r²SCAN+rVV10 predicts that the etch step (*O)3Si(OH) + HF(g) + H2O(g) → (*O)2SiF(OH) + *OH + H2O(g) (HF breaking the Si-O back bond, with H2O as the proton's relay) on hydroxylated α-cristobalite SiO2(101) with 4.9 single silanols per nm² (1.63 nm^2 surface supercell) has a zero-point energy contribution to the activation energy from the adsorbed state of 0.00 eV, a zero-point energy correction to the transition-state energy, relative to the separated reactants of 0.19 eV, a zero-point vibrational energy correction to the coadsorption energy of both reactants before reaction of 0.19 eV and a zero-point energy correction to the reaction energy, from separated reactants to separated products of 0.12 eV. HSE06 on r²SCAN geometries predicts that an O atom (bonded to 2 In and 1 Ga; to 3 In and 1 Ga without the defect; 2.44 Å from the defect) at an O vacancy (charge +2; the missing O was bonded to 4 In; nearest metals In at 2.1 Å, In at 2.2 Å, In at 2.5 Å, In at 2.7 Å and Ga at 3.7 Å) in amorphous In-Ga-O with In:Ga = 1:1 (remark: such values missed their lab check; a learned potential made the glass; the sign means little, as η is near 1) has an electric quadrupole coupling constant C_Q of the O-17 nucleus of 4.73 MHz.